Task: estimate the WC result for a (11-20)-oriented film of MgZnIn (t ≈ 9 Å, outermost In atoms replaced with Tl).
Answer: density of states within about 0.2 eV of the Fermi level 0.376 states/eV per atom

Q: What does r2SCAN meta-GGA give for NbAu2 [P6/mmm]?
A: The density of states within about 0.2 eV of the Fermi level is 0.285 states/eV per atom and the mean Fermi velocity is 6.601 10⁵ m/s.

Task: estimate the HSE06 hybrid DFT result for a (110) slab of Sr$_2$Au$_2$Bi [Cmmm, No. 65] (4.5 Å slab).
Answer: density of states within about 0.2 eV of the Fermi level 0.235 states/eV per atom

Q: What does DFT (PBEsol) give for Fe$_3$Co$_3$Pt$_2$Ni$_2$ [P4mm, No. 99]?
A: The density of states within about 0.2 eV of the Fermi level is 0.938 states/eV per atom, the spin polarisation near the Fermi level is -52.16 %, the shear modulus (Hill average) is 79.25 GPa, the Young's modulus (Hill average) is 213.6 GPa, the elastic constant C11 is 298.9 GPa and the elastic constant C12 is 184.6 GPa.

Q: What does WC give for a (100)-oriented film of Ca$_2$Ir$_2$In (around 10 Å in thickness, indices relative to the ordered structure's axes, outermost Ca exchanged for Sr)?
A: The density of states within about 0.2 eV of the Fermi level is 0.538 states/eV per atom.

Task: estimate the r2SCAN+D3(BJ)+SOC result for a (010) slab of ZrTaW$_2$C$_4$ [P2$_1$/m, No. 11] (6.2 Å slab).
Answer: density of states within about 0.2 eV of the Fermi level 0.356 states/eV per atom

Q: What does r2SCAN meta-GGA give for a (11-20) slab of Ti$_3$CrN$_4$ [R-3m, No. 166] (5.9 Å slab)?
A: The density of states within about 0.2 eV of the Fermi level is 0.352 states/eV per atom, the spin polarisation near the Fermi level is -6.55 % and the largest spin moment on one atom is 3.176 μB.

Task: estimate the DFT (PBEsol) result for the (110) surface of Ni3Te2Se4 [C2/m] (14.4 Å film).
Answer: density of states within about 0.2 eV of the Fermi level 0.618 states/eV per atom

Q: What does r2SCAN meta-GGA give for the (0001) surface of Ag2Al3 [R-3m] (10.8 Å film)?
A: The density of states within about 0.2 eV of the Fermi level is 0.372 states/eV per atom.

Task: estimate the vdW-DF2 result for a (100) slab of RuIn$_3$ [Pnma, No. 62] (10.9 Å slab).
Answer: density of states within about 0.2 eV of the Fermi level 0.577 states/eV per atom

Task: estimate the r2SCAN+SOC result for a (001) slab of MoIrAl [Imma, No. 74] (11.2 Å slab).
Answer: density of states within about 0.2 eV of the Fermi level 0.514 states/eV per atom

Q: What does r2SCAN meta-GGA give for a (11-20) slab of Ni$_2$AgAl$_3$ [P3m1, No. 156] (8.3 Å slab)?
A: The density of states within about 0.2 eV of the Fermi level is 0.614 states/eV per atom.

Task: estimate the MS1 result for a (0001) film of Sc3Rh2 (about 11 Å thick, with Hf for the outermost Sc).
Answer: density of states within about 0.2 eV of the Fermi level 0.742 states/eV per atom

Q: What does HSE06 hybrid DFT give for a (101) slab of PdAuAl$_4$ [P4/mmm, No. 123] (13.7 Å slab)?
A: The density of states within about 0.2 eV of the Fermi level is 0.375 states/eV per atom.

Task: estimate the DFT (PBEsol) result for a (100) slab of V$_2$WSi$_2$ [P4/mbm, No. 127] (19.3 Å slab).
Answer: density of states within about 0.2 eV of the Fermi level 0.793 states/eV per atom

Task: estimate the vdW-DF-C09 result for a (110) slab of Zr$_2$Ta$_2$Rh [I4/mmm, No. 139] (4.7 Å slab).
Answer: density of states within about 0.2 eV of the Fermi level 1.317 states/eV per atom

Q: What does DFT (PBEsol) give for Pt3Cu4 [C2/m]?
A: The density of states within about 0.2 eV of the Fermi level is 0.581 states/eV per atom.

Q: What does DFT (PBEsol) give for a (100) slab of Hf$_2$IrCo$_2$ [P4/mbm, No. 127] (9.9 Å slab) (remark: doubtful)?
A: The density of states within about 0.2 eV of the Fermi level is 1.033 states/eV per atom.

Task: estimate the HSE06 hybrid DFT result for the (101) surface of PdNi2Al3 [P4/mmm] (13.8 Å film).
Answer: density of states within about 0.2 eV of the Fermi level 0.316 states/eV per atom

Q: What does LDA (VWN) give for Pd4CuIn [C2/m]?
A: The density of states within about 0.2 eV of the Fermi level is 0.450 states/eV per atom.

Q: What does DFT-LDA give for FeSi2 [P4/mmm]?
A: The density of states within about 0.2 eV of the Fermi level is 0.397 states/eV per atom and the mean Fermi velocity is 2.264 10⁵ m/s.

Q: What does r2SCAN meta-GGA give for NiSi$_2$P$_3$ [Imm2, No. 44]?
A: The density of states within about 0.2 eV of the Fermi level is 0.220 states/eV per atom.

Task: estimate the DFT (PBEsol) result for a (110) slab of TiVMoCo [P4mm, No. 99] (4.3 Å slab).
Answer: density of states within about 0.2 eV of the Fermi level 1.218 states/eV per atom

Task: estimate the DFT-LDA result for a (110) slab of Y$_2$RuNi [P4/mmm, No. 123] (11.9 Å slab) (remark: doubtful).
Answer: density of states within about 0.2 eV of the Fermi level 0.732 states/eV per atom

Task: estimate the DFT (PBEsol) result for Ba2AgO4 [I4/mmm].
Answer: density of states within about 0.2 eV of the Fermi level 0.231 states/eV per atom, shear modulus (Hill average) 49.81 GPa, Young's modulus (Hill average) 128.7 GPa, elastic constant C11 193.6 GPa, elastic constant C12 51.75 GPa and elastic constant C13 59.68 GPa

Task: estimate the BEEF-vdW result for the (110) surface of Sc3CoZn2 [P4/mmm] (6.8 Å film).
Answer: density of states within about 0.2 eV of the Fermi level 0.985 states/eV per atom and largest spin moment on one atom 0.001 μB

Q: What does r2SCAN meta-GGA give for a (11-20) slab of W$_6$Ag [R-3, No. 148] (11.9 Å slab)?
A: The density of states within about 0.2 eV of the Fermi level is 0.773 states/eV per atom.

Task: estimate the r2SCAN meta-GGA result for Co$_6$PdNi [P3m1, No. 156].
Answer: density of states within about 0.2 eV of the Fermi level 0.790 states/eV per atom, spin polarisation near the Fermi level -65.33 % and largest spin moment on one atom 2.037 μB

Q: What does HISS give for BaCa [P4/nmm, No. 129]?
A: The density of states within about 0.2 eV of the Fermi level is 0.740 states/eV per atom and the mean Fermi velocity is 2.857 10⁵ m/s.

Task: estimate the HSE06 hybrid DFT result for a (110) slab of Zr$_5$Se$_4$ [I4/m, No. 87] (14.6 Å slab).
Answer: density of states within about 0.2 eV of the Fermi level 0.415 states/eV per atom

Task: estimate the HSE06 hybrid DFT result for the (0001) surface of Mg8Ag6Sn [R-3] (11.2 Å film) (remark: doubtful).
Answer: density of states within about 0.2 eV of the Fermi level 0.292 states/eV per atom

Task: estimate the DFT-LDA result for Au$_2$GeBi$_2$ [P-1, No. 2].
Answer: density of states within about 0.2 eV of the Fermi level 0.407 states/eV per atom